{"formula": "Hf2MoPt", "sg": "P4/mmm", "xc": "r2SCAN", "formation energy per atom [eV atom⁻¹]": -0.68}
{"formula": "TlCuThSe3", "sg": "Cmcm, orthorhombic", "xc": "r2SCAN+rVV10", "formation energy per atom [eV atom⁻¹]": -1.22}